First-principles data

With HSE, we obtain for interstitial H in amorphous In-Ga-Zn oxide (In:Ga:Zn = 1:3:2) (Fermi level at the conduction band minimum, against ½H2) (remark: a learned potential made the glass; the activation energy is too high, to judge by measurements) a standard deviation over samples of the lowest formation energy plus long-range migration barrier, charge +1 of 0.05 eV. Calculations on the complex formed by Nb on the Hf site and an O vacancy defect in baddeleyite-type HfO2 (charge 0, spin 1/2, on the O site with 4 Hf at a mean 2.20 Å, about C1 symmetry, nucleus: Hf with 6 O at 2.02 to 2.26 Å, 3.33 Å from the atom with the most spin) with HSE (remark: hardly checked against measurements for such a metal; the isotropic part lacks core polarization) yield a ¹⁷⁷Hf isotropic hyperfine parameter a_iso of -13.1 MHz and a ¹⁷⁷Hf dipolar HFC A_dip (A∥ = A_iso + 2A_dip) of -1.20 MHz. Calculations on the gas-phase ligand exchange GaH(CH3)2 + AlH3 → GaH2(CH3) + AlH2(CH3) with transition-state theory with Eckart tunneling on PBE0-D3(BJ)//ωB97X-D3(BJ) (remark: not checked against measurements; in ωB97M-V at 300 °C it's limited by collisions, so only an upper bound; overstated, as the saddle lies below the reactants) yield a log10(k_∞/cm³ molecule⁻¹ s⁻¹) at 100 °C of -9.3, a log10(k_∞/cm³ molecule⁻¹ s⁻¹) at 200 °C of -9.3, a log10(k_∞/cm³ molecule⁻¹ s⁻¹) at 300 °C of -9.3 and a log10(k_∞/cm³ molecule⁻¹ s⁻¹) at 400 °C of -9.3. Calculations on a Zn atom (bonded to 3 O; 3.15 Å from the defect) at an O vacancy with one H 2.7 Å away (charge -1; as H on metal; the missing O was bonded to 1 In, 1 Ga and 1 Zn; the metals nearest to the vacant site are Ga at 1.6 Å, Zn at 1.7 Å, In at 2.3 Å, Zn at 3.2 Å and Zn at 3.7 Å) in amorphous In-Ga-Zn oxide (In:Ga:Zn = 5:1:6) with HSE06 on r²SCAN geometries (remark: such values missed their lab check; a learned potential made the glass; it may ionize in a larger cell; metals trap two of the electrons, and in HSE06 such forms are almost never as stable as charge +1) yield a nuclear quadrupole coupling constant C_Q of ⁶⁷Zn of 52.1 MHz. With r²SCAN, we obtain for Sb at the Σ5 (001) twist grain boundary in bcc Mo (A = 0.99 nm² per solute) (remark: only its sign was checked against measurements) a Rice-Wang ΔW_sep per solute, no solute migration to a better surface site after cleavage (< 0 embrittling) of -2.27 eV and a change in the Griffith work of interfacial separation due to the solute (solute left at the site where cleavage finds it) of -0.37 J/m2. With r²SCAN, we obtain for an In atom (bonded to 5 O; 3.40 Å from the defect) at an O vacancy with one H 3.0 Å away (charge -1; as H on metal; the missing O was bonded to 3 Ga; the metals nearest to the vacant site are Ga at 1.4 Å, Ga at 1.7 Å, Ga at 2.2 Å, Ga at 3.5 Å and Ga at 3.5 Å) in amorphous indium gallium oxide with an atomic In:Ga ratio of 1:5 (remark: not checked against measurements; a learned potential made the glass; metals trap two of the electrons, and in HSE06 such forms are almost never as stable as charge +1; includes a lasting rearrangement of the glass; without the cell's charged background, about 0.2 eV higher per unit of positive charge; with the core hole its sign may differ) an initial-state In 1s core-level binding energy shift relative to the In average in the defect-free film of 0.03 eV and an initial-state chemical shift of the In 1s XPS binding energy from the same atom's defect-free value of 0.07 eV. With r²SCAN, we obtain for sulfur trapped by the tungsten vacancy in tetragonal tungsten silicide WSi2 (#139) (remark: not checked against measurements) a log10 of the vacancy concentration per host atom required to trap 50% of the S at 100 °C of -70.0, a log10 of the vacancy concentration per host atom required to trap 50% of the S at 400 °C of -39.2 and a log10 of the vacancy concentration per host atom required to trap 50% of the S at 800 °C of -24.9. Calculations on the complex formed by Ca on the Ga site and the Li interstitial in hexagonal GaN (charge +1, spin 1/2, about Cs symmetry, nucleus: N with 3 Ga at 1.96 to 2.00 Å and 1 Ca at 2.17 Å, with the most spin) with r²SCAN on HSE06 geometries (remark: in a test radical the isotropic part was over 25% off the all-electron value) yield an isotropic ¹⁴N hfcc of 50.3 MHz and a ¹⁴N anisotropic hyperfine constant b (A∥ = a + 2b) of 32.7 MHz. Calculations on interstitial S (S_{i}) diffusion in orthorhombic rhodium silicide RhSi (#62) (migrating sulfur ejects and replaces a lattice silicon atom, in the [100] direction, where transport is slowest) with r²SCAN + harmonic transition-state theory (remark: not checked against measurements; most of the impurity would be trapped at vacancies, so a measured diffusivity would be lower) yield a base-10 logarithm of the diffusivity D (m²/s) at 100 °C of -25.7, a base-10 logarithm of the diffusivity D (m²/s) at 400 °C of -16.8, a base-10 logarithm of the diffusivity D (m²/s) at 800 °C of -12.7, an apparent activation energy of the diffusion coefficient at 400 °C of 1.47 eV and a log10 of the diffusion pre-exponential factor D_0 (m²/s) at 400 °C of -5.7. Calculations on a Ga atom (with a share of the trapped electrons; neighbours O at 1.89, 1.91 and 1.92 Å; nearest metal Zn at 2.68 Å; 1.46 Å from the defect) at an O vacancy (charge 0; the missing O was bonded to 1 Ga and 2 Zn; nearest metals Ga at 1.5 Å, Zn at 1.5 Å, Zn at 1.8 Å, Ga at 3.1 Å and Zn at 3.2 Å) in amorphous gallium zinc oxide with an atomic Ga:Zn ratio of 1:5 with r²SCAN (remark: a learned potential made the glass) yield an excess s-electron population in the atomic sphere over that of the same atom in the absence of the defect of 0.07. With DFT-LDA, we obtain for B1 CaO with 2 substitutional Be on the Ca sublattice per 16-formula-unit supercell (single SQS, zero stress, space group P-1, pseudocubic axes a ≤ b ≤ c) (remark: the same calculation in r2SCAN+rVV10 missed its lab check) a soft-mode frequency (E ∥ a) of 282 cm-1, a soft phonon frequency for polarization along b of 270 cm-1, a soft-mode frequency (E ∥ c) of 282 cm-1, a soft-mode fraction of the ionic dielectric constant along a of 0.14, a ratio of the soft-mode dielectric strength to the ionic permittivity along b of 0.18 and a relative weight of the soft mode in the phonon part of the permittivity (E ∥ c) of 0.13. With ωB97M-V/SMD//B3LYP-D4, we obtain for the aqueous cleavage of the B-O bond of BF2-OSi(OH)3 (a cluster model of borosilicate glass) by two HF (3 further explicit waters, etchant at 1 mol/L, its parts already together, associative path) (remark: this method missed its lab check; the change with temperature is unreliable; rough, as its top isn't a saddle) an activation free energy at 80 °C (largest rise from the reactants or any earlier minimum) of 75.0 kJ mol⁻¹ and a decadic logarithm of the Eyring–Polanyi rate per bond in s⁻¹ at 80 °C with the pre-formed etchant complex at 1 mol dm⁻³ of 1.8.